Computed values

Crystal	Symmetry	Case	Theory	Remark	Effective activation energy at 300 °C of diffusion by the Mo antisite-vacancy pair, formation plus migration (along b) [eV]	Effective activation energy at 300 °C of diffusion by the Mo interstitial, formation plus migration (along b) [eV]
monoclinic Mo3Al8	C2/m	Mo-rich by 0.2 at.%, β = 101°	r²SCAN + dilute-defect thermodynamics	this method missed its lab check on diffusion in compounds; a lower path may exist	2.14	5.12